First-principles data

Within DFT-PBEsol, Au5Ni4 [I4/mmm] is found to have a total magnetic moment per atom of 0.11 μB/atom.

Rb2OsCl4Br2 [I4/mmm] was studied in DFT-HSE06, where its total magnetic moment per atom equals 0.22 μB/atom.

Within HSE03, a (110)-oriented surface of CoPt2 [I4/mmm] (5.7 Å slab) is found to have a total magnetic moment per atom of 1.01 μB/atom.

The (001) surface of UPt [Cmcm] (7.9 Å film) was studied in DFT-r2SCAN, where its total magnetic moment per atom equals 1.10 μB/atom.

YFe2Ge2 [I4/mmm] was studied in optB88-vdW, where its total magnetic moment per atom equals 0.21 μB/atom.

A (010)-oriented surface of FeCo5 [Cmmm] (15.8 Å slab) was studied in DFT-HSE06, where its total magnetic moment per atom equals 2.09 μB/atom.

Within DFT-PBEsol, WTi2S6 [P-31m] is found to have a total magnetic moment per atom of 0.14 μB/atom.

Mn2FeAl [Fm-3m] was studied in mBEEF (remark: not the ground state), where its total magnetic moment per atom equals 1.91 μB/atom.

The (100) surface of FeSO4 [Pmn21] (5.9 Å film) was studied in DFT-HSE06 (remark: not the ground state), where its total magnetic moment per atom equals 0.67 μB/atom.

Within r2SCAN+rVV10, a (100)-oriented surface of Cs2NiCl5 [I4mm] (18.0 Å slab) is found to have a total magnetic moment per atom of 0.12 μB/atom.

Within DFT-HSE06, the (001) surface of Fe2P [Pnma] (12.9 Å film) is found to have a total magnetic moment per atom of 1.40 μB/atom.

Within DFT-r2SCAN, an isolated sheet of HfZrV2S8 [C2/m] (1-layer) is found to have a total magnetic moment per atom of 0.17 μB/atom.

A (11-20)-oriented surface of MgCo4Ga3 [R-3m] (6.1 Å slab) was studied in DFT-r2SCAN, where its total magnetic moment per atom equals 0.61 μB/atom.

A (11-20)-oriented surface of InZnVF6 [P312] (8.0 Å slab) was studied in HISS, where its total magnetic moment per atom equals 0.22 μB/atom.

scheelite gadolinium orthoniobate was studied in HISS, where its total magnetic moment per atom equals 1.17 μB/atom.

Within WC, a (100)-oriented surface of YFeCrSi2 [I-4m2] (7.7 Å slab) is found to have a total magnetic moment per atom of 0.69 μB/atom.

Within SOGGA, Cu2FeGe3 [Cmmm] is found to have a total magnetic moment per atom of 0.12 μB/atom.

Within DFT-r2SCAN, a (100)-oriented surface of MnFe3Co2 [Cmmm] (7.9 Å slab) is found to have a total magnetic moment per atom of 2.63 μB/atom.

A (100)-oriented surface of Pt3Ni [I4/mmm] (7.7 Å slab) was studied in DFT-r2SCAN, where its total magnetic moment per atom equals 0.46 μB/atom.

Within N12, the (001) surface of Al2VO5 [Cmcm] (14.3 Å film) is found to have a total magnetic moment per atom of 0.12 μB/atom.

An isolated sheet of Hf2Ti2VSe10 [C2/m] (number of layers: 2) was studied in HSE06+D3(BJ), where its total magnetic moment per atom equals 0.11 μB/atom.

Within r2SCAN+rVV10, FeSb2F8 [C2/m] is found to have a total magnetic moment per atom of 0.36 μB/atom.

Within DFT-r2SCAN, NiAgCu4 [P-3m1] is found to have a total magnetic moment per atom of 0.06 μB/atom.

Within r2SCAN+rVV10, Cs2NiBr5 [I4mm] is found to have a total magnetic moment per atom of 0.12 μB/atom.